Computed values

[PBEsol on HSE06 geometries] sapphire (Al2O3), La_Al–Cu_i center, charge 0, spin 1/2, about C1 symmetry, nucleus: Cu with 3 O at 1.95 to 2.00 Å and 1 Al at 2.17 Å, part of the defect and with the most spin (remark: not checked against measurements; this charge is never the stable one): copper-63 quadrupolar coupling constant = 8.17 MHz
[r2SCAN+rVV10//rev-vdW-DF2] CF2CCHC(CF2)O* dissociating to CFCCHC(CF2)O* + F* on Al/Cu-terminated θ-CuAl2(101) (remark: the same calculation in rev-vdW-DF2 missed its lab check): barrier height from the adsorbed reactant to the transition state = 0.45 eV
[r2SCAN meta-GGA] amorphous In-Zn oxide (In:Zn = 1:2), O atom (bonded to 1 In and 3 Zn; 3.69 Å from the defect) at interstitial H (charge -1; as a hydroxyl; nearest metals Zn at 2.7 Å, In at 2.7 Å, Zn at 2.8 Å, Zn at 3.1 Å and Zn at 3.1 Å) (remark: such values missed their lab check; a learned potential made the glass; it may ionize in a larger cell; metals trap two of the electrons, and in HSE06 such forms are almost never as stable as charge +1; includes a lasting rearrangement of the glass): C_Q(¹⁷O) = 2.63 MHz, electric field gradient asymmetry parameter = 0.75
[PBEsol + Kubo-Greenwood] NiSi (space group Pnma), randomly placed Ir atoms on Ni sites, 12.0 per 100 lattice sites, or 24% of the Ni sites, atoms at rest, averaged over directions (remark: over 15% unsure, as the sampled cells differ): electrical resistivity in the T → 0 limit = 77.8 μΩ·cm, ratio of residual resistivity ρ_0 to defect content = 6.5 μΩ cm per % of sites
[r2SCAN ΔSCF] a-InZnO (In:Zn = 1:5), Zn atom (neighbours O at 1.90, 1.91 and 2.00 Å; nearest metal Zn at 3.03 Å; 2.76 Å from the defect) at an O vacancy (charge +2; the missing O was bonded to 3 In and 1 Zn; nearest metals In at 2.3 Å, In at 2.4 Å, In at 2.7 Å, Zn at 2.8 Å and Zn at 3.2 Å) (remark: not checked against measurements; a learned potential made the glass; without the cell's charged background, about 0.2 eV higher per unit of positive charge): E_B(Zn 2p) − ⟨E_B(Zn 2p, defect-free film)⟩ = 0.95 eV
[r2SCAN+rVV10] Si2N2O (amorphous, surface groups per nm²: 1.7 NH2, 3.4 OH, 3.4 NH), etch step (*O)Si(OH)3 + H2O(g) + H2O(g) → *OH + H2O(g) + Si(OH)4(g) (H2O breaking the last Si-O back bond, with a second H2O as the proton's relay; once the site has reacted with 2 H2O), at the Si atom initially coordinated to four O atoms at 1.62, 1.63, 1.63 and 1.68 Å, breaking the 1.68 Å bond, 1.18 nm² supercell (remark: this method missed its lab check on barriers; a higher saddle may lie on the way; its edge-sharing tetrahedra may be unusually reactive; one patch of a glass that a learned potential made; one site of one small amorphous model; the saddle covers only a later part of the step; the saddle covers only part of the step; the surface is metastable, as it has a lower form): backward barrier from the surface-bound products = 2.23 eV
[HSE06 hybrid DFT] ordered Hf0.5Zr0.5O2 (space group Pc), F_O–Ga_Hf center, polar orthorhombic phase, Hf and Zr in alternate (001) planes, charge +1, spin 1/2, on the O site with 2 Hf and 1 Zr at a mean 2.11 Å, about C1 symmetry, nucleus: O with 2 Hf at 2.01 to 2.21 Å and 1 Zr at 2.16 Å, 2.68 Å from the atom with the most spin (remark: a lower, rearranged state exists): l = 1 component of the spin population in the atom's PAW sphere = 0.042 electrons
[HSE06 hybrid DFT] α-quartz SiO2 (space group P3_221), Zr_Si–O_i center, minimum-energy configuration at every charge state (remark: not checked against measurements): lowest eigenvalue of the elastic dipole tensor in charge state 0 (positive for lattice expansion) = 1.8 eV, P_2 (q = 0), elastic dipole tensor eigenvalue with P_1 ≤ P_2 ≤ P_3 (positive for expansion) = 7.5 eV, largest principal value of the elastic dipole tensor in charge state 0 (positive for lattice expansion) = 9.4 eV
[r2SCAN meta-GGA] a-InGaO (In:Ga = 2:1), In atom (bonded to 6 O; 3.80 Å from the defect) at interstitial H (charge -1; as a hydroxyl; nearest metals In at 2.1 Å, In at 2.4 Å, In at 2.4 Å, In at 2.7 Å and In at 2.8 Å) (remark: not checked against measurements; a learned potential made the glass; the structure isn't a minimum in HSE06; it may ionize in a larger cell; metals trap two of the electrons, and in HSE06 such forms are almost never as stable as charge +1; without the cell's charged background, about 0.2 eV higher per unit of positive charge; with the core hole its sign may differ): In 1s XPS binding energy shift (initial-state approximation) referenced to the mean of all In sites in the defect-free film = -0.13 eV, In 1s binding energy shift in the initial-state approximation, relative to the same atom without the defect = -0.04 eV
[r2SCAN+rVV10] hydroxylated m-ZrO2(-111) surface at a bridging OH coverage of 4.5 nm⁻², band of the Zr-O stretch of O bonded to Hf and Zr (mixed with the antisymmetric Zr-O stretch of O bonded to Hf and three Zr; one mode per cell) at the reacting site before the step O-HfCl3* + H2O → O-HfCl2(OH)* + HCl (earlier: HfCl4 binds at O-H and loses Cl as HCl), 1.3 nm² surface cell: bond length averaged over the stretching bonds = 2.011 angstrom, longitudinal Cartesian force constant between the bonded atoms = 10.9 eV/Å²
[r2SCAN+rVV10] aniline adsorbed on bare Au(111), coverage 0.86 per nm², intact (remark: this method missed its lab check; the real surface's reconstruction is left out): E_ad (negative values indicate attraction to the surface) = -1.17 eV
[HSE06 on r2SCAN geometries] aluminum arsenide (AlAs) (space group F-43m), Cu in an interstitial site at the As core of the perfect 60° dislocation, Burgers vector 1/2⟨110⟩, line along ⟨110⟩, glide plane (111), core structure: glide set, with a 5/7 ring and a single period, one defect per 16.1 Å of line (remark: the same calculation in r2SCAN missed its lab check in Si; includes the potential of a charged line, which depends on the cell): dislocation binding energy of the defect with charge +1, positive if attractive = 1.14 eV, dislocation binding energy of the defect with charge -1, positive if attractive = 2.30 eV